Calculated properties

A two-dimensional structure of ZnPb2O3 (constrained to the ZnSn2O3 lattice) was studied in HSE06, where its computed smallest direct gap equals 3.139 eV.

A two-dimensional structure of Ge2PBr (+2% in-plane biaxial strain) was studied in PBEsol, where its computed smallest direct gap equals 1.098 eV.